Calculated properties

According to PBE, Ge substituting for Si in TiSi (Cmmm) (25% Ge) has a density of states within about 0.4 eV of the Fermi level of 0.643 states/eV per atom.